At the WC level, B3AlP2As2 in R3m, No. 160 shows a density of states within about 0.2 eV of the Fermi level of 0.134 states/eV per atom. According to HLE16, Ga5Al3P8 in R3m has an electron effective mass of 0.24 electron masses. At the EAM (force field) level, Ti2CuPd5 in I4/mmm, No. 139 (-3.6% equibiaxial strain in (001)) shows a lowest optical phonon at the zone centre (negative if imaginary) of 36.20 cm⁻¹. At the HSE12s level, Sc2Ni8AlIn in Immm, No. 71 shows a volume of 13.6 Å³ per atom.